Compound	Symmetry	Functional	Calculated band gap [eV]
trigonal Al3B5N5Sb3	P3m1, #156	vdW-DF2	0.00